First-principles data

| formula | space group | system | method | remark | result |
|---|---|---|---|---|---|
| amorphous InGaZnO4 | - | reaction In-O + HBr → In-Br + H-O of one molecule with one In-O bond, at one 2.19 Å bond picked for a low transition state, with the attacked In bonded to 6 O, and the leaving O to 1 Zn and 3 In at angles of 93°, 98° and 128° to the bond | r2SCAN+rVV10 | a learned potential made the glass; other bonds change too; the molecule falls apart with no barrier; the attacked bond doesn't fully break | zero-point correction to the reaction energy (from the free gas and the empty glass) 0.17 eV |
| In-Ga-Zn oxide (amorphous, 1:4:1 metal atomic ratio) | - | O atom (bonded to 1 In and 2 Ga; 3.00 Å from the defect) at interstitial H (charge -1; as a hydroxyl; nearest metals Ga at 2.4 Å, Ga at 2.5 Å, Ga at 2.6 Å, Ga at 3.0 Å and In at 3.1 Å) | LAK on r2SCAN geometries | such values missed their lab check; a learned potential made the glass; metals trap two of the electrons, and in HSE06 such forms are almost never as stable as charge +1 | quadrupole coupling C_Q of ¹⁷O 5.00 MHz |
| the transition state of the gas-phase ligand exchange AlH(C2H5)2 + SiH4 → AlH2(C2H5) + SiH3CH2CH3 | - | singlet path | ωB97X-D3(BJ) | - | Si-C distance (forming bond) 2.25 Å; Si-C Mayer bond order (forming bond) 0.52 |
| pristine W(110) | - | intact adsorbed CoCp(CO)2, coverage 0.88 per nm² | r2SCAN on r2SCAN+rVV10 geometries | at best metastable, as a reacted form is lower | work function with the adsorbate 4.08 eV |
| gaseous SbH(NEtMe)2 | - | name: bis(ethylmethylamido)hydridoantimony | binary-encounter-Bethe (BEB) theory on G0W0 levels//ωB97X-D3(BJ) | not checked against measurements | total electron-impact ionization cross section at 50 eV 27.3 Å²; total electron-impact ionization cross section at 70 eV 28.5 Å²; total electron-impact ionization cross section at 100 eV 27.3 Å²; total electron-impact ionization cross section at 200 eV 21.3 Å²; total electron-impact ionization cross section at 500 eV 12.3 Å²; total electron-impact ionization cross section at 1000 eV 7.39 Å² |
| In-Ga-Zn oxide (amorphous, 2:1:3 metal atomic ratio) | - | O atom (bonded to 1 In and 3 Zn; 2.81 Å from the defect) at an O vacancy holding two H (charge 0; as two H on metals; the missing O was bonded to 3 In and 1 Zn; nearest metals In at 2.0 Å, In at 2.1 Å, Zn at 2.5 Å, In at 2.6 Å and Zn at 3.2 Å) | r2SCAN | such values missed their lab check; a learned potential made the glass | quadrupole coupling C_Q of ¹⁷O 2.79 MHz; field-gradient asymmetry η 0.55 |
| hydroxylated β-Ga₂O₃(010) slab with terminal and bridging OH densities of 5.8 and 5.8 nm⁻², respectively, plus 5.8 adsorbed HF per nm² | - | 1.37 nm² cell | r2SCAN+rVV10 | from a provisional projection; the starting surface has a lower form | mean H-O ICOHP (added H bonded to 1 O) -8.12 eV; mean H-O bond order ICOBI (added H bonded to 1 O) 0.63 |
| N on Si's site with added H near the interface of SiO2 on Si0.75Ge0.25(001) strained to Si | - | 2.4 Å into the Si0.75Ge0.25 from interface 1 | TASK | one site in one model; one charge is only metastable; includes a wider rearrangement of the stack; the same calculation in HSE06 missed its lab check | transition level above valence band of Si0.75Ge0.25 (+1/0) -0.58 eV |
| rutile GeO₂ | P4₂/mnm | Hg substituting for Ge (Hg_Ge), charge +1, spin 1/2, about D2h symmetry, nucleus: Ge with 6 O at 1.83 to 1.91 Å, 3.5 Å from the atom with the most spin, mean of 4 alike | HSE06 | - | quadrupole coupling eQVzz/h of ⁷³Ge 26.4 MHz; field-gradient asymmetry η 0.26; net spin on the atom (in its Voronoi cell) 0.000 electrons; net s spin on the atom (in its PAW sphere) -0.001 electrons; net d spin on the atom (in its PAW sphere) 0.002 electrons |
| amorphous ternary oxide containing indium and gallium in a mole ratio of 1 to 5 | - | Ga atom (bonded to 4 O at 1.82 to 1.87 Å) (the 3rd highest in coupling of 3 such), defect-free, quenched sample 4 | LAK on r2SCAN geometries | such values missed their lab check; a learned potential made the glass; the sign means little, as η is near 1 | quadrupole coupling C_Q of ⁷¹Ga -12.4 MHz |
| SiO₂ on pseudomorphic Si₀.₅Ge₀.₅(001) with the in-plane lattice constant of Si | - | Si dangling bond (backed by two Si and one Ge, a centre of the Pb family) near the interface, 0.9 Å into the Si0.5Ge0.5 from interface 1, total charge 0, reaction: Si• + HCl → Si-Cl + H | RPBE | one path at one site in one model; a route with other bond changes is lower; the released atom ends up bonded, not free; not checked against measurements | forward barrier 0.65 eV |
| Y₂Si₂O₇ (amorphous) | - | reaction Si-O + HF → Si-F + H-O of one molecule with one Si-O bond, mean over 2 typical bonds | r2SCAN on r2SCAN+rVV10 geometries | barely checked against measurements; a learned potential made the glass; probably about 0.2 eV too low, to judge by coupled cluster on molecules; the search is unsure in glasses with a metal; many such bonds gave no path; at some sites a higher saddle may lie on the way; at some sites the H passes by way of another atom | transition-state energy (relative to the free gas and the empty glass) 1.42 eV |
| amorphous SiO₂ presenting 1.4 free OH per nm² | - | reaction Si(OCH3)3* + CH3OH(g) → Si(OCH3)4* + H* (on O) at a top Si atom (originally bonded to 4 O), 1.45 nm² cell | HSE06-D3(BJ)//r2SCAN+rVV10 | not checked against measurements; a state may be metastable; another Si also takes a fifth neighbour, which the equation doesn't show; one patch of a glass that a learned potential made; the site is in a strained three-membered ring; the surface is metastable, as it has a lower form | reaction energy of the ligand's uptake -0.42 eV |
| the gas-phase ion-pair formation e⁻ + Hf(CF3)(NMe2)3 → Hf(CF3)(NMe2)2⁺ (rearranged) + NMe2⁻ + e⁻ | - | - | r2SCAN-D4//ωB97X-D3(BJ) | not checked against measurements | thermochemical threshold energy at 0 K 7.86 eV |
| pristine Mo(110) | - | surface Mo atom (bonded to 10 Mo, and to N of the adsorbate; 0.2 Å above the adsorbate-free surface's top heavy atom; one of 3 alike) beside intact adsorbed Hf(NEt2)4, coverage 0.65 per nm² | r2SCAN+rVV10 | - | shortest bond length Mo-Mo 2.70 Å; longest bond length Mo-Mo 3.18 Å; bond length Mo-N (to the adsorbate) 2.41 Å |
| GeSe (amorphous) | - | one H2O molecule, at one cell's bottleneck, centred 1.66 Å from the nearest atom of the undisturbed glass, closest contact H to Se 2.19 Å | transition-state theory on r2SCAN+rVV10 | not checked against measurements; a learned potential made the glass; may hold only below about 10^4 Pa; a lower path may be missing; uncertain by an order of magnitude or more; a real film may be far more permeable | log10 of the permeability in mol/(m s Pa) (that cell's, dilute gas, 25 °C) -29.6 |